First-principles data

Within r²SCAN on r²SCAN+rVV10 geometries, a Ta atom (in Cl5Ta; bonded to 5 Cl, and to O of the surface) of reacted TaCl5 (inserted into a surface Si-O bond) on dried a-SiO2 slab with a free OH coverage of 1.4 nm⁻² and strained Si exposed at the surface (adsorbate coverage of 0.69 per nm²) (remark: one small patch, and a learned potential made the glass; the surface is metastable, as it has a lower form; other products may be lower) is found to have a ground-state q_Bader(Ta) of 2.60 e, a final-state partial charge on Ta from Bader analysis, including the charge of the core hole of 2.34 e and a Bader electron gain ΔN of the adsorbate in response to core ionization (overestimates the transferred charge) of 0.28.
Within r²SCAN, an O atom (bonded to 2 In and 1 Ga at 1.92 to 2.11 Å) in amorphous In-Ga oxide (In:Ga = 3:1) (defect-free, quenched sample 1) (remark: such values missed their lab check; a learned potential made the glass) is found to have a nuclear quadrupole coupling constant C_Q of ¹⁷O of 6.25 MHz and an electric field gradient asymmetry parameter of 0.28.